DFT results

the aluminum telluride AlTe (R3m, no. 160) (under an applied pressure of 2 GPa) was studied in PBEsol+D3(BJ), where its calculated E_gap equals 0.24 eV. RbClF (I4/mmm) (on the lattice of KClF) was studied in HSE, where its calculated direct band gap equals 4.891 eV.